Computed values

| formula | symmetry | method | E_f [eV per atom] |
|---|---|---|---|
| K3TeSeSBr | Pm | r²SCAN | -1.21 |